r2SCAN+U+rVV10 run on triclinic MnGe₃Cl₈ (P1) finished: magnetic moment = 0.00 Bohr magnetons per atom
r²SCAN run on EuCuP (P63/mmc) finished: Eu magnetic moment = 6.79 μB, P magnetic moment = -0.06 μB
r²SCAN run on Sc5As2S (Pnma) finished: density of states at the Fermi energy = 0.62 per eV per atom
r²SCAN run on tetragonal lithium ruthenium hydride (Li₃RuH₇) (P4₂/mnm) finished: average Bader volume of Li = 3.6 Å³, average Bader volume of Ru = 17.1 Å³, average Bader volume of H = 8.4 Å³
r2SCAN+rVV10 run on triclinic neptunium iodide (NpI₅) (P1̄) finished: atomic volume = 44.5 Å³/atom
r²SCAN run on cubic Cu₃PSe₄ (copper selenophosphate) (P4̄3m) finished: L* = 66, CIE a* = 0.00, CIELAB b* = 2, CIE 1976 a,b chroma = 2
r²SCAN run on tetragonal intermetallic La₂Rh₂Ag (P4/mbm) finished: enthalpy of formation = -0.60 eV/atom
r²SCAN run on Nb2Ru3In (P4/mmm) finished: ωp = 3.17 eV, Fermi-surface rms average of vF = 3.11 ×10⁵ m/s, ρλ = 17.0 ×10⁻¹⁶ Ω m², minimum unscreened plasma frequency = 0.65 eV, max. plasma freq. = 3.86 eV, resistivity × MFP along the best axis = 11.6 ×10⁻¹⁶ Ω m²
r²SCAN run on triclinic ruthenium arsenide (RuAs₄) (P1̄), 99Ru Mössbauer spectroscopy finished: site-averaged isomer shift δIS (rel. to Ru metal) = -0.49 mm/s
r²SCAN run on Ba2BiTeO6 (Fm-3m) finished: ε2 at 3 eV excluding the intraband (Drude) term = 3.7, ε2 at 5 eV excluding the intraband (Drude) term = 3.5
r2SCAN+rVV10 run on monoclinic thallium barium protactinium sulfide (Tl₃Ba₂PaS₆) (C2/m) finished: electron effective mass at 5° from the a axis = 13 mₑ, effective mass of electrons along the crystallographic b axis = 15 mₑ
r2SCAN+U shifted to the HSE06 gap run on Ca2Fe3O8 (P-1) finished: computed absorption onset relative to the band gap = 0.44 eV, direct-transition absorption onset at α = 10 × 10⁴ cm⁻¹ = 2.84 eV, α_direct at λ = 589 nm = 0.00 per μm, maximum theoretical PV efficiency for a 0.5-micrometer-thick absorber (direct absorption only) = 10.4 %
r²SCAN run on Ba6RhAu2 (P21/c) finished: density of states at the Fermi energy = 0.66 per eV per atom
r²SCAN run on trigonal lanthanum scandium platinum silicide (LaScPt₂Si₂) (P3̄m1) finished: modulus of rigidity (G) = 63.0 GPa, Young's modulus of elasticity = 163 GPa, Poisson's ratio ν = 0.29, ρ = 9.06 g/cm³, bulk modulus B = 127 GPa, elastic anisotropy index Aᵁ = 0.39
r2SCAN+rVV10 run on orthorhombic yttrium indium selenide (Y₇InSe₅) (Cmcm) finished: N_4d(EF) of Y in states/(eV·Y atom) = 0.88, N_5s(EF) of In in states/(eV·In atom) = 0.019, N_5p(EF) of In in states/(eV·In atom) = 0.20, N_4p(EF) of Se in states/(eV·Se atom) = 0.067
HSE06 run on orthorhombic nickel manganese selenide (NiMn₂Se₅) (Cmcm) finished: computed band gap = 0.00 eV
r²SCAN run on monoclinic Zr₆CN₅ (C2/m) (remark: metallic, and in good metals electrons carry most of the heat) finished: electronic thermal conductivity LσT at 300 K (Wiedemann–Franz) = 43 W/(m·K), B/G = 1.57, longitudinal elastic wave velocity (vl) = 8.15 km s⁻¹, transverse elastic wave velocity vt = 4.79 km s⁻¹, mean sound speed = 5.30 km s⁻¹, ΘD = 685 K, κL,min = 1.9 W/(m·K)
HSE06 run on Li2CdRuF8 (Cmmm) finished: computed Eg (direct) = 2.92 eV
r²SCAN run on monoclinic copper aluminum tungsten oxide (CuAlW₂O₈) (P2/c) finished: energy separation between the two highest valence bands = 0.29 eV
r²SCAN run on monoclinic iron chromium telluride (FeCr₂Te₄) (C2/m) finished: N_3d(EF) of Fe in states/(eV·Fe atom) = 1.13, N_3d(EF) of Cr in states/(eV·Cr atom) = 0.16, N_5s(EF) of Te in states/(eV·Te atom) = 0.008, N_5p(EF) of Te in states/(eV·Te atom) = 0.13
r²SCAN run on tetragonal intermetallic ZrNi₂Au (I4̄m2) finished: width of the energy range where the principal components of Re ε differ in sign = 0.06 eV, average interband ε₂ between 800 and 2500 nm = 13
r²SCAN run on tetragonal intermetallic SrPt₂Au₄ (I4/mmm) (remark: metallic, and in good metals electrons carry most of the heat) finished: B/G = 3.79, longitudinal elastic wave velocity (vl) = 3.43 km s⁻¹, transverse elastic wave velocity vt = 1.52 km s⁻¹, mean sound speed = 1.71 km s⁻¹, ΘD = 191 K, κL,min = 0.50 W/(m·K)
HSE06 run on triclinic MgS₂O₆·6H₂O (P1̄) finished: computed Eg (direct) = 7.38 eV, computed energy gap including spin-orbit interaction = 7.30 eV
r²SCAN run on orthorhombic intermetallic Fe₂PtCu (Pmmn) finished: saturation magnetization = 1.44 T, Fermi-level spin polarization = -47 %
r2SCAN+rVV10 run on CuBr2·4H2O (P21/c) finished: minimum O–H interatomic distance = 0.98 Å, minimum Cu–O interatomic distance = 1.96 Å, minimum H–Br interatomic distance = 2.39 Å
r²SCAN run on tetragonal intermetallic Zr₄NiCu (I422) finished: Zr 4d electron count per atom (filled states) = 3.2, occupied Zr 4d band centre relative to EF = -1.50 eV, Ni 3d electron count per atom (filled states) = 8.8, occupied Ni 3d band centre relative to EF = -2.27 eV, Cu 3d electron count per atom (filled states) = 9.6, occupied Cu 3d band centre relative to EF = -3.86 eV
r²SCAN run on ScMnGa (Imma) (remark: metallic, and in good metals electrons carry most of the heat) finished: B/G = 1.34, longitudinal elastic wave velocity (vl) = 5.49 km s⁻¹, transverse elastic wave velocity vt = 3.36 km s⁻¹, mean sound speed = 3.71 km s⁻¹, ΘD = 429 K, κL,min = 1.0 W/(m·K)
r²SCAN run on tetragonal intermetallic Mg₃NiPd₂ (P4/mmm) finished: width of the energy range where the principal components of Re ε differ in sign = 0.00 eV, average interband ε₂ between 800 and 2500 nm = 21
r²SCAN run on tetragonal intermetallic Zr₄CuZn (I422) finished: Zr 4d electron count per atom (filled states) = 3.2, occupied Zr 4d band centre relative to EF = -1.25 eV, Cu 3d electron count per atom (filled states) = 9.7, occupied Cu 3d band centre relative to EF = -3.40 eV, Zn 3d electron count per atom (filled states) = 9.9, occupied Zn 3d band centre relative to EF = -7.24 eV
r2SCAN+rVV10 run on monoclinic C₁₃H₈ClNO₄ (Cc) finished: energy above the hull (EAH) = 400 meV/atom, E_coh per atom = 5.20 eV/atom, ρ = 1.57 g/cm³
r2SCAN+rVV10 shifted to the HSE06 gap run on monoclinic rubidium indium tantalum chloride (RbIn₂TaCl₈) (P2/m) finished: static refractive index n(0) = 2.24, clamped-ion dielectric permittivity ε(∞) = 5.00, refractive index n (λ = 589 nm) = 2.37, zero-frequency electronic birefringence Δn(0) = 0.542, birefringence value (Δn) at λ = 589 nm = 1.275, direct-transition absorption onset at α = 1 × 10⁴ cm⁻¹ = 1.56 eV
r2SCAN+U shifted to the HSE06 gap run on tetragonal lanthanum molybdenum oxide (La₂Mo₂O₇) (I4₁/a) finished: static refractive index n(0) = 2.44, clamped-ion dielectric permittivity ε(∞) = 5.97, refractive index n (λ = 589 nm) = 2.32, zero-frequency electronic birefringence Δn(0) = 0.008, birefringence value (Δn) at λ = 589 nm = 0.112, direct-transition absorption onset at α = 1 × 10⁴ cm⁻¹ = 1.35 eV